Simulation summary

Crystal & System & Functional & Remark & Specific resistance added to the clean boundary's [fΩ m²] & Specific resistance [fΩ m²] & Mean electron reflection probability [%] & Landauer conductance per area [×10¹⁵ S/m²] \\
\hline
cobalt at the Σ3 (111) coherent twin boundary with a [1$\bar{1}$0] tilt axis in fcc rhodium & Rh-site substitution, solute areal density 5.33 nm⁻² & PBEsol + Landauer transport & the same calculation in r2SCAN missed its lab check on pure metals' clean boundaries; what a magnetic solute adds depends strongly on the functional; may not be converged & 0.15 & 0.228 & 33.5 & 1.466 \\